Simulation summary

With PBEsol, we obtain for β-Ca3N2 an atomic volume of 17.7 Å³ per atom.
With PBEsol, we obtain for a Cu atom occupying an Ir lattice site (Cu_Ir) (next to 4 Ir and 4 Ni) in La2Ir5Ni5 (No. 47) (1 of 10 replaced) a substitutional energy of 0.52 eV.
Calculations on NiCuAl2 (No. 225) with PET-OMat-S (machine-learned potential) yield an atomic volume of 12.5 Å³ per atom.
Calculations on the (11-20) surface of Zr2AlN (R-3m) (4.8 Å film) with PBEsol yield a work function of 3.45 eV.
With PBEsol, we obtain for a neutral Rh vacancy (V_Rh) in Ca2RhPt3 (No. 166) (supercell size: 24 atoms) a DOS within ~0.4 eV of EF of 0.551 states/eV per atom.
Calculations on Sc4Ga2AlBN8 (No. 1) with r²SCAN yield a density of 4.443 g/cm^3, a ⟨dNN⟩ of 1.864 Å, a cell parameter a of 5.548 Å, a lattice constant b of 5.993 Å, a c of 6.149 Å and a mean Al–neighbor distance (6 nearest neighbors) of 2.222 Å.
Calculations on the Ru6Al5P(001) surface (No. 71) (6.3 Å slab) with r²SCAN yield a surface energy γ of 2.42 J/m2.
With HSE06, we obtain for the Ag9Cu(101) surface (No. 83) (13.5 Å slab) a calculated energy gap of 0.00 eV.
Calculations on KRb3CdP2 (No. 160) with PBEsol (remark: doubtful) yield an εs of 8.8.
With PBEsol, we obtain for Cd3Zn2Se3S2 (No. 8) a heat of formation of -0.62 eV atom⁻¹.
Calculations on the Nb3CrAl2C2(11-20) surface (No. 156) (7.6 Å slab) with LDA yield a magnetization M of 0.09 Bohr magnetons per atom.
With MACE-MPA-0 (machine-learned potential), we obtain for PdPtSe4 (No. 14) a heat of formation of -0.25 eV atom⁻¹.